DFT results

With PBEsol0, we obtain for wurtzite InSb (-1.6% (0001) biaxial strain) a theoretical energy gap of 0.63 eV. In experiments on unstrained InSb (F-43m), the band gap is 0.17 eV (298 K, direct).
With LDA, we obtain for Sr$_{2}$AlNbO$_{6}$ [P4/mmm, No. 123] (-1% (100) biaxial strain) a theoretical energy gap of 0.38 eV.
Calculations on Sc$_{3}$GaO$_{6}$ [R3, No. 146] (same cell size and shape as In$_{3}$GaO$_{6}$) with PBE0 yield a theoretical energy gap of 6.55 eV.
Calculations on HgMgSeTe [R3m, No. 160] with LDA yield a theoretical energy gap of 0.33 eV.
With GGA-PBEsol, we obtain for Ge9Si [Imm2] a theoretical energy gap of 0.22 eV.
With LDA, we obtain for Nb$_{5}$VN$_{3}$ [Cm, No. 8] a theoretical energy gap of 0.00 eV.
With HSE, we obtain for Hf$_{3}$ZrO$_{8}$ [P-1, No. 2] a theoretical energy gap of 6.06 eV.
With PW91, we obtain for antifluorite Li$_{2}$Te (under 0.5 GPa) a theoretical energy gap of 2.49 eV.
Calculations on Y$_{2}$ScAlO$_{6}$ [P-6m2, No. 187] (+1% (0001) biaxial strain) with HSEsol yield a theoretical energy gap of 4.85 eV.
Calculations on a 2D slab of Hf$_{2}$Ti$_{2}$S$_{4}$TeSe$_{3}$ (uniaxially strained by -1.5% along a shortest lattice vector) with GGA-PBEsol yield a theoretical energy gap of 0.00 eV.
With LDA, we obtain for La$_{5}$YO$_{9}$ [R3, No. 146] a theoretical energy gap of 3.80 eV.
Calculations on IrAl$_{3}$ [Pm-3m, No. 221] with revPBE yield a theoretical energy gap of 0.00 eV.